Simulation summary

When a (1 0 1)-oriented Zr2CuSi2 surface [C2/m] is calculated with r2SCAN, the work function is 3.95 eV.

When a (11-22)-oriented ordered Hf0.125Zr0.875 surface [P-6m2] is calculated with r2SCAN, the work function is 3.32 eV.

When a (1 1 0)-oriented Ag6Zn7 surface [I4/mmm] is calculated with PBEsol, the work function is 4.69 eV.

When a (1 5 1)-oriented FeCo5 surface [Cmmm] is calculated with r2SCAN, the work function is 4.66 eV.

When a (2 0 1)-oriented Y3Hf2N4 surface [C2/m] is calculated with r2SCAN, the work function is 2.81 eV.

We ran r2SCAN on a (1 0 0)-oriented NbW2Mo8 surface [C2/m] and found that its work function is 3.65 eV.

We ran r2SCAN on a (1 1 2)-oriented Li8SrAl4 surface [I4/mmm] and found that its work function is 3.10 eV.

We ran r2SCAN on the (221) surface of L12 Mn3Ir [Pm-3m] and found that its work function is 4.24 eV.

We ran r2SCAN on a (1 0 0)-oriented Pd5Al6 surface [Immm] and found that its work function is 4.80 eV.

We ran r2SCAN on a (0001)-oriented IrAl3 surface [P6_3/mmc] and found that its work function is 3.71 eV.

We ran r2SCAN+rVV10 on a (2 1 0)-oriented V-phase Sc2AlSi2 surface and found that its work function is 4.41 eV.

When a (0 0 1)-oriented ZrSi2-type HfGe2 surface is calculated with r2SCAN, the work function is 4.26 eV.

We ran r2SCAN on the (210) surface of NiRhB [Pnma] (no spin) and found that its work function is 5.14 eV.

When a (1 3 0)-oriented Sc3AuO surface [Imma] is calculated with r2SCAN, the work function is 3.10 eV.

We ran r2SCAN on a (1 1 2)-oriented Na2Ga7Ge surface [P-4m2] and found that its work function is 3.82 eV.

When a (1 0 2)-oriented Cu3SbSe4 surface [I-42m] is calculated with r2SCAN+rVV10, the work function is 5.28 eV.